First-principles data

## GeAsSe (Pnna, No. 52), nitrogen interstitial defect
r2SCAN+rVV10 results
Q_Bader(N), q = +1: -1.46 e
Q_Bader(N), q = 0: -1.51 e
Q_Bader(N), q = -1: -1.48 e

## H-passivated 4H-SiC(000-1), neutral N atom on C's site, 0.98 nm² cell
r2SCAN+rVV10 results
Bader charge of the N atom (in the third atomic layer): -2.38 e
Bader charge of the N atom (in the fifth atomic layer): -2.39 e
Bader charge of the N atom (in the top atomic layer, without that site's H): -2.38 e

## gamma-InSe (R3m, No. 160), nitrogen on the selenium site, on the 3a site with 3 In neighbours at a mean 2.65 Å
r2SCAN+rVV10 results
Q_Bader(N), q = 0: -1.29 e
Q_Bader(N), q = -1: -1.39 e

## diamond-cubic Ge, nitrogen interstitial defect
DFT-r2SCAN results
Q_Bader(N), q = -1: -1.47 e

## B-Ta2O5 (C2/c), N on O's site, on the 8f site with 2 Ta neighbours at a mean 1.92 Å
DFT-r2SCAN results
remark: this charge state isn't settled
Q_Bader(N), q = +5: 0.53 e
Q_Bader(N), q = +2: -0.45 e
Q_Bader(N), q = -1: -1.35 e